Computed values

HSE06@PBE predicts that cubic Rb₂KInF₆ (+3.6% biaxial strain parallel to (001), zero out-of-plane strain) has a calculated band-gap energy of 7.33 eV.
GW (G0W0 from PBE) predicts that ordered MoS₀.₅Se₁.₅ in #156 (remark: doubtful) has a calculated band-gap energy of 2.06 eV.
GFN1-xTB (tight binding) gives GeSi₂N₄ in #6 (+0.5% equibiaxial strain in (100)) a calculated direct band gap of 4.130 eV.
HSE06 predicts that HgZnSiS₄ in #82 has a calculated direct band gap of 3.050 eV.